Simulation summary

| Compound | Space group | Case | Theory | Surface energy γ [J m-2] |
|---|---|---|---|---|
| Nb2VS4 | P21/m | (10-1) surface | r2SCAN | 0.82 |
| AgIn5Hf2(BO3)8(0001) | P63/m, no. 176 | - | r2SCAN | 0.45 |
| CoWTe4(0 0 1) | Pmn21, no. 31 | - | r2SCAN | 0.06 |
| Ir6BeGa4Al(1 1 -1) | C2/m, no. 12 | - | r2SCAN | 1.75 |